the reaction Ru(dmbd)(CO)3* → Ru(dmbd)(CO)2* + CO* on Ru(0001) precovered with 7.5 O per nm², 1.59 nm² cell, dmbd: 2,3-dimethylbutadiene
functional: RPBE//rev-vdW-DF2
E_a,app (from the gas-phase reactant): 0.82 eV
E_TS(covered) − E_TS(clean), both relative to the gas phase: 1.77 eV

the reaction C6H6* → cyclo[CCHCHCHCHCH]* + H* on Si-terminated tetragonal WSi2(112)
functional: RPBE//rev-vdW-DF2
E_a,app (from the gas-phase reactant): 1.06 eV

reaction N2H4* → 2 NH2* on Ir(111) precovered with 1.9 (MeCp) per nm², 1.61 nm² of surface per periodic cell
functional: r²SCAN+rVV10//rev-vdW-DF2
remark: the same calculation in rev-vdW-DF2 missed its lab check on clean surfaces' barriers; any barrier to entering the layer is left out
E_a,app (from the gas-phase reactant): -1.10 eV

the reaction Rh(CH2CHCH2)3* → Rh(CH2CHCH2)2* + CH2CHCH2* on Rh(111) precovered with 10.2 O per nm², 1.57 nm² cell
functional: RPBE//rev-vdW-DF2
remark: the path may rise further; any barrier to entering the layer is left out; only an estimate, as no saddle converged
E_a,app (from the gas-phase reactant): 0.65 eV

CuAl2(001) surface reaction Al(CH3)2Cl* → Al(CH3)2* + Cl* (θ phase, Al-terminated slab, 10.9 at./nm² of preadsorbed N), 1.46 nm² of surface per periodic cell
functional: r²SCAN+rVV10//rev-vdW-DF2
remark: the same calculation in rev-vdW-DF2 missed its lab check on clean surfaces' barriers; the surface itself rearranges; may include a further rebuilding of the surface; any barrier to entering the layer is left out
E_a,app (from the gas-phase reactant): -1.48 eV

N2* dissociation to 2 N* on NH/Mo(110) at a coverage of 7.1 NH/nm², 1.12 nm² of surface per periodic cell
functional: r²SCAN+rVV10//rev-vdW-DF2
remark: the same calculation in rev-vdW-DF2 missed its lab check on clean surfaces' barriers; the layer has a lower arrangement that the search missed; the layer rearranges into a higher form than its reference, and a lower one may exist; the search may have missed a lower arrangement of the layer; any barrier to entering the layer is left out
E_a,app (from the gas-phase reactant): -0.44 eV

H transfer to the surface (SiH3Cl* → SiH2Cl* + H*) on the Si-terminated (112) slab of tetragonal MoSi2 with a preadsorbed O layer of 12.1 atoms nm⁻², 1.24 nm² of surface per periodic cell
functional: rev-vdW-DF2
remark: this method missed its lab check on clean surfaces' barriers; the layer has a lower arrangement that the search missed; the surface itself rearranges; may include a further rebuilding of the surface
E_a,app (from the gas-phase reactant): 0.85 eV

SiCl3I* dissociation into SiCl2I* and Cl* on the Si-terminated C49-TiSi2(021) surface (a < c < b)
functional: RPBE//rev-vdW-DF2
E_a,app (from the gas-phase reactant): 1.12 eV

*SiHCl3 → *SiCl3 + *H on the Co/Si-terminated CoSi(100) facet
functional: optB88-vdW//rev-vdW-DF2
remark: the same calculation in rev-vdW-DF2 missed its lab check; it probably has a faster way to split; an earlier saddle may be higher; further bonds break past the saddle
E_a,app (from the gas-phase reactant): -1.04 eV

*AlFI2 → *AlI2 + *F on the Al/Rh-terminated RhAl(110) facet
functional: RPBE//rev-vdW-DF2
remark: only an estimate, as no saddle converged
E_a,app (from the gas-phase reactant): -0.80 eV

decomposition of adsorbed Al(Me-amd)Cl2 into adsorbed Al(Me-amd)Cl and one chlorine adatom on the Al/Ni-terminated (110) surface of NiAl, Me-amd: N,N'-dimethylacetamidinate
functional: RPBE//rev-vdW-DF2
remark: the saddle has no imaginary mode on a rigid slab; close to its periodic image, so may depend on the cell's size; DFT didn't follow the whole path; the top lies below the separated reactants or products
E_a,app (from the gas-phase reactant): 0.25 eV

*AlH2Cl → *AlHCl + *H on the Al/Ir-terminated IrAl(110) facet
functional: RPBE//rev-vdW-DF2
E_a,app (from the gas-phase reactant): -2.99 eV